Compound; System; Functional; Remark; Result
amorphous phase of In-Ga-Zn-O with 1:3:6 cation stoichiometry; "Ga atom (with a share of the trapped electrons; neighbours O at 1.82, 1.85 and 1.91 Å; nearest metal Zn at 2.59 Å; 1.65 Å from the defect) at an O vacancy (charge 0; the missing O was bonded to 2 Ga and 2 Zn; nearest metals Ga at 1.4 Å, Ga at 1.6 Å, Zn at 2.1 Å, Zn at 2.5 Å and Zn at 3.3 Å)"; HSE06 ΔSCF on r2SCAN geometries; "not checked against measurements; a learned potential made the glass"; Ga 2p core-level binding energy shift relative to the Ga average in the defect-free film -0.57 eV
Al2O3 on cation-terminated In0.5Ga0.5As(001); "Ga atom (bonded to 1 O at 1.80 Å and 2 As at 2.42 to 2.50 Å; 0.0 Å from the defect's centre; 0.9 Å into the In0.5Ga0.5As from the interface) at a Ga dangling bond (backed by two As and one O) (charge +1; 0.9 Å into the In0.5Ga0.5As from the interface) in a stack"; PBEsol ΔSCF on HSE06 geometries; "atoms' shifts narrowly missed their lab check; one small model of the interface; the alloy is an ordered stand-in"; "Ga 2p XPS chemical shift relative to the average binding energy inside defect-free In0.5Ga0.5As 0.61 eV; initial-state contribution to the Ga 2p core-level shift relative to the mean line position inside defect-free In0.5Ga0.5As 0.25 eV; screening contribution to the Ga 2p core-level shift, referenced to the average inside the In0.5Ga0.5As without the defect 0.36 eV"